Calculated properties

With the study of adsorption in HSE06 (starting from r2SCAN's structures), we obtain for the (1 0 0) surface plane of monoclinic ordered La3PSe1.5S0.5 (space group C2/m) an energy of hydrogen adsorption with the Heyd–Scuseria–Ernzerhof (HSE06) functional of 0.01 eV. Calculations on orthorhombic AgSbS (space group Pnma) with r²SCAN yield a ρ of 5.34 g/cm^3, an E_compound − E_competing phases of 39 meV/atom and an E_coh of 2.93 eV per atom. Calculations on the (10-14) surface plane of rhombohedral scandium oxide (Sc16O15) (space group R-3m) with RPBE yield a RPBE-calculated nitrogen adsorption energy ΔE_N* of -3.45 eV. Calculations on rhombohedral Bi2GeTe4 (space group R-3m) with the RPA on parting layers (on PBEsol's orbitals, with r2SCAN+rVV10's spacing and relaxation) yield a RPA interlayer binding energy of 16.5 meV/Å^2.